DFT results

Calculations on N1 Zr2 (10-10) (P-3m1, #164) (film 8.5 angstroms in thickness) with DFT-r2SCAN yield an E_surf of 2.42 J/m2. With DFT-r2SCAN, we obtain for a neutral Nb-on-Co antisite in Sr2CoNbO6 (Fm-3m) (40-atom cell) a net spin magnetic moment per cell of 10 Bohr magnetons and a largest local magnetic moment (spin contribution) of 2.783 Bohr magnetons. With DFT-r2SCAN, we obtain for N3 V4 (Fmmm, #69) an atomic volume of 9.4 Å^3/atom. Calculations on Ti3N4 (Pnma) with PET-OMAD-S+D3(BJ) (machine-learned potential) yield an atomic volume of 9.5 Å^3/atom. Calculations on the Pb_{Ir} defect in Ir1 O1 Ti3 (Cmcm, #63) (1 out of 6) with DFT-HSE06 yield a substitutional energy of 3.31 eV. Calculations on In substituting for Zn in Mg2HgZnTe4 (P-4m2) (1 in 4) with DFT-r2SCAN yield a cell length a of 4.591 Å, a c of 12.77 Å, an average distance from the dopant site to its 4 nearest neighbors of 2.903 Å and a ΔV/V (per-atom volumes) of 2.210 %. Calculations on the Mn_{Hf} defect in Hf3 Pd4 (R-3, #148) (1 out of 12) with DFT-PBEsol yield a cell length a of 12.27 Å, a c of 5.500 Å, an average distance from the dopant site to its 10 nearest neighbors of 2.797 Å and a ΔV/V (per-atom volumes) of -1.447 %. With DFT-HSE06, we obtain for N4 Ta3 V1 (11-20) (P-6m2, #187) (film 4.3 angstroms in thickness) a work function of 4.15 eV. With DFT (LDA), we obtain for the neutral H_{i} defect in Mn1 Na2 O4 Sn1 (P2/m, #10) (32-atom supercell) a density of states within about 0.4 eV of the Fermi energy of 0.083 states/eV per atom, a spin polarisation near the Fermi level of 22.78 %, a net spin magnetic moment per cell of 19.8 Bohr magnetons and a largest local magnetic moment (spin contribution) of 4.742 Bohr magnetons. With DFT (LDA), we obtain for Al2 Co1 Cu1 (Fm-3m, #225) a density of states within about 0.4 eV of the Fermi energy of 0.515 states/eV per atom. With optB86b-vdW, we obtain for the neutral N_{i} defect in Au5 Ca8 Pd1 (I-4, #82) (28-atom supercell) a density of states within about 0.4 eV of the Fermi energy of 0.523 states/eV per atom. Calculations on the neutral H_{i} defect in iodine (P2/c, #13) (32-atom simulation cell, with respect to the elemental phases) with MS1 (remark: doubtful: it includes the strain energy of another functional's geometry) yield a formation enthalpy of 0.96 eV. With PBEsol+D3(BJ), we obtain for Bi2 Mg1 Sn1 (110) (I-42d, #122) (film 11.9 angstroms in thickness) (remark: doubtful: it includes the strain energy of another functional's geometry) an E_surf of 0.60 J/m2. With DFT-PBEsol, we obtain for Ge3 Lu3 Ru2 (110) (Cmcm, #63) (film 7.8 angstroms in thickness) an E_surf of 1.91 J/m2. With DFT-PBEsol, we obtain for CaPtSi (Pnma) a formation enthalpy of -0.98 eV per atom. With DFT-r2SCAN, we obtain for the neutral V_{Al} defect (site 1 of 4) in Al4 As3 Ga2 P3 (Pm, #6) (24-atom supercell) an average outward breathing displacement of the defect's nearest neighbours of 0.036 Å and a maximum host-atom displacement Δr_max of 0.257 Å. Calculations on Mn5 Nb4 Zr1 (110) (P4/mmm, #123) (film 6.5 angstroms in thickness) with DFT-r2SCAN yield a density of states within about 0.2 eV of the Fermi energy of 0.713 states/eV per atom, a spin polarisation near the Fermi level of -9.86 % and a largest local magnetic moment (spin contribution) of 3.121 Bohr magnetons. Calculations on Ba1 Ga2 Mg3 (100) (C2/m, #12) (film 7.7 angstroms in thickness) with DFT-PBEsol yield a calculated bandgap of 0.00 eV. Calculations on the (110) surface of CaPb (P4/mmm) (12.6 Å film) with MGGAC (remark: doubtful) yield a density of states within about 0.2 eV of the Fermi energy of 0.555 states/eV per atom. With DFT (LDA), we obtain for the (11-20) surface of Zr2AlC (R-3m) (6.6 Å film) a work function of 3.34 eV. With DFT-r2SCAN, we obtain for Mo6 Nb3 W1 (010) (P21/m, #11) (film 8.9 angstroms in thickness) a density of states within about 0.2 eV of the Fermi energy of 0.736 states/eV per atom. With r2SCAN+SOC, we obtain for the Ti_{Hf} defect (site 3 of 5) in C3 Hf5 N3 Zr1 (P3m1, #156) (1 out of 15) (remark: doubtful: it includes the strain energy of another functional's geometry) a substitutional energy of 0.41 eV. Calculations on the neutral V_{Se} defect (next to 4 Cd) in Cd7 S6 Se2 Zn1 (P3m1, #156) (48-atom simulation cell, with respect to the elemental phases) with r2SCAN+D3(BJ)-ATM+SOC yield a formation enthalpy of 2.69 eV. Calculations on the neutral V_{Al} defect (site 3 of 3) in Al3 As4 Ga5 Sb4 (Cm, #8) (32-atom simulation cell, with respect to the elemental phases) with DFT-HSE06 (remark: doubtful: it includes the strain energy of another functional's geometry) yield a formation enthalpy of 3.78 eV.